CN in Pnnm (+2.4% biaxial (010) strain at constant perpendicular cell length) was studied in MACE-MPA-0 (machine-learned potential), where its strain energy E_s equals 19.50 meV per atom and its direction-averaged in-plane stress σ_ip (positive for tension) equals 20.03 GPa.
Within GGA-PBEsol, thortveitite-type indium germanate ([100], [010] shear strain component = +2.4%) is found to have a strain energy E_s of 1.120 meV per atom and a stress in shear of 1.148 GPa.
Au3Cu in Pm-3m (+2% biaxial strain parallel to (110)) was studied in DFT-LDA, where its strain energy E_s equals 7.372 meV per atom and its direction-averaged in-plane stress σ_ip (positive for tension) equals 4.380 GPa.
Cd2Zn2S3Te in R3m (-3% biaxial strain in the (0001) plane, other dimensions held) was studied in Stillinger-Weber (force field), where its strain energy E_s equals 32.94 meV per atom and its direction-averaged in-plane stress σ_ip (positive for tension) equals -7.869 GPa.
Within PET-OMat-S (machine-learned potential), MnGa in Cmcm ([100], [010] shear strain component = +2.4%) is found to have a strain energy E_s of -0.077 meV per atom and a stress in shear of 0.010 GPa.
α-quartz GeO2 in P3121 (-1.6% uniaxial strain along [1-100]) was studied in r²SCAN, where its strain energy E_s equals 0.569 meV per atom and its uniaxial tensile stress (negative in compression) equals -0.841 GPa.
In2GaAsSb2 in P3m1 (-1.5% biaxial strain parallel to (0001)) was studied in SevenNet-0+D3(BJ) (machine-learned potential), where its strain energy E_s equals 2.816 meV per atom and its direction-averaged in-plane stress σ_ip (positive for tension) equals -1.008 GPa.
Within PET-OMAD-S (machine-learned potential), rhombohedral aluminum carbide (-1.2% uniaxial deformation along [11-20]) is found to have a strain energy E_s of 1.292 meV per atom and a uniaxial tensile stress (negative in compression) of -3.049 GPa.
ordered Zr2Ge0.5Si0.5 in I422 (-1.5% biaxial strain parallel to (100)) was studied in MACE-MPA-0 (machine-learned potential), where its strain energy E_s equals 6.185 meV per atom and its direction-averaged in-plane stress σ_ip (positive for tension) equals -3.399 GPa.
scheelite LuNbO4 in I41/a (+0.5% biaxial strain in the (001) plane) was studied in r²SCAN, where its strain energy E_s equals 0.690 meV per atom and its direction-averaged in-plane stress σ_ip (positive for tension) equals 1.838 GPa.
Cd2MgHg2ZnS6 in Cm (-1% biaxial strain parallel to (001)) was studied in PET-OMAD-S (machine-learned potential), where its strain energy E_s equals 1.101 meV per atom and its direction-averaged in-plane stress σ_ip (positive for tension) equals -0.755 GPa.
ordered Mg0.4Cd0.6Te in R3m (-3% biaxial strain parallel to (10-10)) was studied in r²SCAN, where its strain energy E_s equals 11.68 meV per atom and its direction-averaged in-plane stress σ_ip (positive for tension) equals -1.805 GPa.